First-principles data

compound	symmetry	case	functional	d$_{min}$(Zr–Zr) [Å]
Rh$_{25}$Zr$_{2}$	R-3m	distant pair	DFT (r2SCAN)	4.708